compound; theory; remark; result
S-substitutional H in freestanding ML 2H-MoS2; rev-vdW-DF2; not checked against measurements; formation energy for q = 0, chemical potentials from H2 gas and α-S 2.61 eV
substitutional Mo on the W site with an adjacent H adatom in freestanding single-layer 2H-WS2; r2SCAN+rVV10; not checked against measurements; formation energy when neutral (from bcc Mo, H2 gas and bcc W) 1.41 eV
O_Se substitution with a neighbouring V_Se on the far side of free-standing 1L 2H-WSe2; r2SCAN+rVV10; not checked against measurements; neutral defect formation energy referenced to O2 gas and solid Se 0.96 eV
Te-substitutional C in freestanding ML 2H-MoTe2; DFT-HSE06; not checked against measurements; formation energy when neutral (from graphite and solid Te) 2.68 eV
Mo_Se substitution with a neighbouring V_Se on the far side of free-standing 1L 2H-MoSe2; rev-vdW-DF2; not checked against measurements; "formation energy when neutral (from bcc Mo and solid Se) 7.08 eV; formation energy of the neutral defect under Mo-rich conditions 5.23 eV; formation energy of the neutral defect under Se-rich conditions 8.93 eV"
Sn on B's site in free-standing monolayer h-BN; rev-vdW-DF2; "depends on the cell's size; a lower bound, as the guest's own compounds aren't counted; not checked against measurements"; "B-rich formation energy for charge state q = 0, with tin supplied from α-Sn 5.78 eV; N-rich formation energy for charge state q = 0, with tin supplied from α-Sn 3.23 eV"
W_Mo in free-standing monolayer Janus 2H-MoSSe; rev-vdW-DF2; not checked against measurements; neutral-defect formation energy versus bcc W and bcc Mo 0.26 eV